DFT-HSE06 run on Pd2CuSn4 in R-3m finished: density of states within about 0.2 eV of the Fermi energy = 0.292 states/eV per atom, G_Hill = 34.45 GPa, VRH-averaged elastic modulus E = 91.51 GPa, elastic modulus C11 = 125.1 GPa, elastic modulus C12 = 71.02 GPa, elastic modulus C13 = 66.05 GPa
SCAN+rVV10 run on YGeTaO6 in P-31m finished: E_f = -2.99 eV/atom
DFT-PBEsol run on ScSnF5 in Immm finished: calculated minimum vertical band gap = 3.800 eV
DFT-r2SCAN run on Sc2Hg3Sb4 in P-43m, under uniaxial strain of +3.6% in the [110] direction, other dimensions fixed finished: calculated Eg = 0.45 eV